Mn23C6 [Fm-3m], Sn substituting for Mn (3-fold site), 1 in 23 by r2SCAN meta-GGA (remark: doubtful: the cells may be in different spin or electronic states, so their differences needn't come from the stated change) → density of states N(E) averaged over approximately E_F ± 0.4 eV 0.614 states/eV per atom, electron spin polarization in an energy window around E_F -9.06 %, total spin moment per cell 2.852 Bohr magnetons
tetragonal ordered Hf0.5Zr0.5NbSn [I4mm, tetragonal], Sb-for-Sn substitution (Sb_Sn) (next to 4 Hf, 4 Nb and 1 Zr), 1 in every 10 substituted by HISS → density of states N(E) averaged over approximately E_F ± 0.4 eV 0.352 states/eV per atom
hexagonal PtAg3 intermetallic [P-6m2, hexagonal], Mg-for-Ag substitution (Mg_Ag) (next to 12 Ag), Mg doping level: 8.33% by DFT (PBEsol) → density of states N(E) averaged over approximately E_F ± 0.4 eV 0.390 states/eV per atom
rhombohedral Ba7Al10 intermetallic [R-3m, rhombohedral], Zn-for-Al substitution (Zn_Al) (site 2 of 3), 1 in every 20 substituted by r²SCAN+SOC → density of states N(E) averaged over approximately E_F ± 0.4 eV 0.448 states/eV per atom
trigonal MgLaPt intermetallic [P31m, trigonal], neutral interstitial N atom (N_i), supercell size: 27 atoms by DFT (PBEsol) → density of states N(E) averaged over approximately E_F ± 0.4 eV 0.641 states/eV per atom
trigonal Mg3La3PdAu2 intermetallic [P31m, trigonal], neutral Au vacancy (V_Au), supercell size: 54 atoms by r2SCAN meta-GGA → density of states N(E) averaged over approximately E_F ± 0.4 eV 0.819 states/eV per atom
trigonal niobium tungsten aluminum carbide (Nb3WAl2C2) [P3m1, trigonal] by r2SCAN meta-GGA → density of states N(E) averaged over approximately E_F ± 0.4 eV 0.357 states/eV per atom
TaWS2Se2 [P3m1], neutral S-on-W antisite, 24-atom cell by MS-B86bl → density of states N(E) averaged over approximately E_F ± 0.4 eV 0.517 states/eV per atom
Sc2Rh5B2Ge [P4/mbm] by optB88-vdW → density of states N(E) averaged over approximately E_F ± 0.4 eV 0.273 states/eV per atom
rhombohedral rhodium palladium telluride (RhPd3Te6) [R3, rhombohedral] by vdW-DF2 (remark: doubtful) → density of states N(E) averaged over approximately E_F ± 0.4 eV 0.492 states/eV per atom
rhombohedral Cr9Ru4 intermetallic [R-3m, rhombohedral], Mn-for-Ru substitution (Mn_Ru) (16-fold site), 1 in every 16 substituted by r2SCAN meta-GGA (remark: doubtful) → density of states N(E) averaged over approximately E_F ± 0.4 eV 0.974 states/eV per atom, electron spin polarization in an energy window around E_F -1.61 %, total spin moment per cell 1.382 Bohr magnetons, maximum site-projected spin moment 3.527 Bohr magnetons
hexagonal Co2Al5 intermetallic [P63/mmc, hexagonal] by r2SCAN meta-GGA → density of states N(E) averaged over approximately E_F ± 0.4 eV 0.255 states/eV per atom
BaMgGe [P4/nmm] by r2SCAN meta-GGA → density of states N(E) averaged over approximately E_F ± 0.4 eV 0.117 states/eV per atom, polycrystalline shear modulus in the Voigt-Reuss-Hill approximation 24.98 GPa, polycrystalline Young's modulus (Hill) 60.66 GPa, elastic tensor component C11 80.09 GPa, elastic tensor component C12 10.80 GPa, elastic tensor component C13 21.84 GPa
orthorhombic ordered ScSe0.8S0.2 [Immm, orthorhombic], neutral Se vacancy (V_Se) (site 2 of 2), supercell size: 30 atoms by r²SCAN+SOC → density of states N(E) averaged over approximately E_F ± 0.4 eV 0.614 states/eV per atom
CuAl6 [I4/mmm], Co substituting for Cu, 1 in 5 by DFT-LDA → density of states N(E) averaged over approximately E_F ± 0.4 eV 0.339 states/eV per atom
CaAg2Ga2 [P4/nmm] by DFT-LDA → density of states N(E) averaged over approximately E_F ± 0.4 eV 0.445 states/eV per atom
tetragonal Ta3Pd7Au2 intermetallic [I4/mmm, tetragonal], Nb-for-Ta substitution (Nb_Ta) (next to 12 Pd), 1 in every 6 substituted by HSE06 hybrid DFT → density of states N(E) averaged over approximately E_F ± 0.4 eV 0.383 states/eV per atom
orthorhombic IrCoZn6 intermetallic [Pmm2, orthorhombic], Ga-for-Zn substitution (Ga_Zn) (site 1 of 4), 1 in every 24 substituted by HSE12s (remark: doubtful: the cells may be in different spin or electronic states, so their differences needn't come from the stated change) → density of states N(E) averaged over approximately E_F ± 0.4 eV 0.318 states/eV per atom
MgNi2AsO6 [R3], Te substituting for As, 1 in 4 by r2SCAN meta-GGA → density of states N(E) averaged over approximately E_F ± 0.4 eV 0.204 states/eV per atom, electron spin polarization in an energy window around E_F 98.41 %, total spin moment per cell 13 Bohr magnetons, maximum site-projected spin moment 1.603 Bohr magnetons
orthorhombic lanthanum nickel zinc silicide (La2Ni3ZnSi4) [C222, orthorhombic], Co-for-Ni substitution (Co_Ni) (5-fold site), 1 in every 9 substituted by r2SCAN meta-GGA → density of states N(E) averaged over approximately E_F ± 0.4 eV 0.436 states/eV per atom
NbO-type tungsten mononitride, neutral W vacancy (V_W), supercell size: 48 atoms by HSE06 hybrid DFT → density of states N(E) averaged over approximately E_F ± 0.4 eV 0.202 states/eV per atom
PdSnTeSe3 [P21] by MS-B86bl → density of states N(E) averaged over approximately E_F ± 0.4 eV 0.260 states/eV per atom
β-W-type InNb3, Hf-for-In substitution (Hf_In), 1 in every 8 substituted by mBEEF → density of states N(E) averaged over approximately E_F ± 0.4 eV 1.150 states/eV per atom
cubic chromium tin selenide (Cr4SnSe8) [F-43m, cubic], neutral Cr vacancy (V_Cr), supercell size: 26 atoms by DFT (PBEsol) → density of states N(E) averaged over approximately E_F ± 0.4 eV 0.317 states/eV per atom, electron spin polarization in an energy window around E_F 70.81 %, total spin moment per cell 17.32 Bohr magnetons, maximum site-projected spin moment 2.791 Bohr magnetons